Computed values

With r²SCAN, we obtain for a neutral Ru-on-V antisite in VRu3Si2 (P4/mmm) (24-atom cell) (remark: doubtful: the result may have an error that comes from the set-up or the analysis) a mean outward shift of the defect site's first shell of neighbours of 0.015 Å.
Calculations on a neutral Cs antisite on the Sr site (CsSr) in Cs$_2$SrMgBi$_2$ (P-4m2, no. 115) (24-atom cell) with DD-r2SCANH yield a computed widest gap near the Fermi level of 0.518 eV, a computed gap between filled and empty levels of 0.000 eV, a net spin moment of the cell of 1 μB and a largest spin moment on one atom of 0.158 μB.
Calculations on C substituting for N in Sr3IrN3 (P63/m) (1 in 12) with PBEsol yield a density of states within about 0.4 eV of the Fermi level of 0.591 states/eV per atom.
Calculations on a (001) slab of VW (about 9 Å thick ({110} on the underlying cubic axes)) with LDA yield a work function of 5.01 eV.
Calculations on a two-dimensional (2D) nanosheet of NbO$_2$I (Pnma, no. 62) (2 layers) with HSE06+D3(BJ) yield an ionization potential of 6.28 eV.
Calculations on a (110)-oriented surface of MoPt$_2$ (Immm, no. 71) (9.0 Å film) with r²SCAN yield a work function of 5.28 eV.
With r2SCAN+rVV10, we obtain for a neutral Pb monovacancy (VPb) (site 3 of 4) in Pb$_7$SeTe$_6$ (I4/mmm, no. 139) (28-atom cell, from the pure elements) (remark: doubtful: it includes the strain energy of another functional's geometry) a defect formation energy of 2.07 eV.
With HSE06, we obtain for a (0001)-oriented surface of Pt$_2$AgTe$_3$ (P-3m1, no. 164) (15.5 Å film) (remark: doubtful: it includes the strain energy of another functional's geometry) a surface energy of 0.10 J/m².
Calculations on Mg3LaY2Ag3 (Amm2) with HSE06 yield a density of states within about 0.4 eV of the Fermi level of 0.655 states/eV per atom.
Calculations on Hf$_2$ZrW$_3$N$_6$ (P3, no. 143) with r²SCAN yield a density of 12.92 g/cm³, a mean distance to the nearest neighbour of 2.093 Å, a lattice constant a of 5.246 Å, a lattice constant c of 5.843 Å, a mean distance from Hf to its 3 nearest neighbours of 2.152 Å and a mean distance from Zr to its 3 nearest neighbours of 2.225 Å.
With r2SCAN+SOC, we obtain for Ta substituting for W in Nb3WC4 (R-3m) (1 in 4) a density of states within about 0.4 eV of the Fermi level of 0.357 states/eV per atom.
Calculations on Si substituting for B (site 2 of 4) in B3P2As (Pmm2) (1 in 12) with HSE06 yield a computed widest gap near the Fermi level of 1.440 eV and a computed gap between filled and empty levels of 0.000 eV.
With LDA, we obtain for a Sb dopant on a Sn site (SbSn) (next to 2 S and 4 Se) in HfSnSSe$_3$ (P2/m, no. 10) (1 in 4) a computed gap between filled and empty levels of 0.000 eV.
With WC, we obtain for a (11-20)-oriented surface of PbAl$_2$ZrO$_6$ (P-3m1, no. 164) (6.9 Å film) an electron affinity of 3.32 eV.
Calculations on LaPd$_2$ZnHg (F222, no. 22) with PBEsol yield a bulk modulus of 96 GPa.
With PBEsol, we obtain for a Se dopant on an O site (Se$_{\mathrm{O}}$) (next to 3 V) in CaV$_2$O$_5$ (P2$_1$/m, no. 11) (1 in 20) (remark: doubtful: it relaxed to a cell whose proportions differ from the given one's by over 8%) a net spin moment of the cell of 0.000 μB and a largest spin moment on one atom of 0.711 μB.
With PET-OMAD-S (machine-learned potential), we obtain for a (010)-oriented surface of RbC (Pnma, no. 62) (4.7 Å film) a surface energy of 0.15 J/m².
Calculations on Cu4Hg2Si2S4TeSe3 (P1) with PET-OMat-S (machine-learned potential) yield a bulk modulus of 62 GPa.
Calculations on NpCo$_2$ (Fd-3m, no. 227) with PBEsol (remark: doubtful) yield a density of states within about 0.4 eV of the Fermi level of 2.042 states/eV per atom.
Calculations on a (010)-oriented surface of Ba$_2$HfOS$_3$ (Immm, no. 71) (10.0 Å film) with HSEsol yield an ionization potential of 5.01 eV.
Calculations on a Zr dopant on a Hf site (ZrHf) in HfTe$_3$ (P2$_1$/m, no. 11) (1 in 8) with rVV10 yield a substitution energy of -0.40 eV.
Calculations on CsLuTe$_2$ (P6$_3$/mmc, no. 194) with PET-OMat-S (machine-learned potential) yield an energy of formation of -1.34 eV per atom.
With r²SCAN, we obtain for CoNi$_2$CuPt (C2, no. 5) an energy of formation of -0.04 eV per atom.
With HSE06, we obtain for Pd$_8$Al$_7$Ir (P1, no. 1) (middle pair) (remark: doubtful: it includes the strain energy of another functional's geometry) an interaction energy of the pair (negative for attraction) of -0.504 eV.